First-principles data

compound & symmetry & case & theory & result \\
\hline
TiFePt$_2$ & Fmmm & - & r2SCAN & electronic density of states near the Fermi level (within about 0.4 eV) 0.530 states/eV per atom; spin polarization around the Fermi energy -29.99 %; largest local magnetic moment (spin contribution) 3.048 μB \\
AlW2Ti & Imm2 & - & HSEsol & electronic density of states near the Fermi level (within about 0.4 eV) 0.459 states/eV per atom \\
Ba3Sn2S7 & I4/mmm & - & r2SCAN & electronic density of states near the Fermi level (within about 0.4 eV) 0.319 states/eV per atom \\
Ta$_2$Co & I4/mcm & - & vdW-DF-C09 & electronic density of states near the Fermi level (within about 0.4 eV) 0.929 states/eV per atom \\
In$_2$B$_4$N$_3$P$_3$ & C222 & - & LDA & electronic density of states near the Fermi level (within about 0.4 eV) 0.212 states/eV per atom \\
LaPtInGa2 & F222 & - & HSE06 & electronic density of states near the Fermi level (within about 0.4 eV) 0.380 states/eV per atom \\
HfSc$_3$Ga$_4$Sb$_4$ & I4mm & constrained to the HfTi$_3$Ga$_4$Sb$_4$ lattice & r2SCAN & electronic density of states near the Fermi level (within about 0.4 eV) 0.492 states/eV per atom \\
Sc$_2$Ni$_5$RhB$_4$ & Cmmm & - & PBEsol & electronic density of states near the Fermi level (within about 0.4 eV) 0.527 states/eV per atom; arithmetic mean of the Voigt and Reuss shear moduli 123.5 GPa; E$_{VRH}$ 313.0 GPa; highest zone-center phonon frequency of the computed cell 716.8 cm-1; Poisson's ratio (Hill) 0.267; v$_L$ (polycrystal) 7.494 km/s \\